Simulation summary

SiMe3(NHSiMe3) adsorbed on amorphous SiO2 with 4.1 Si-CH3 per nm², adsorbed as the whole molecule, 0.69 per square nanometre by HSE06-D3//r2SCAN+rVV10 (remark: not checked against measurements; one small patch, and a learned potential made the glass) => adsorption energy, negative when adsorption is favourable -0.80 eV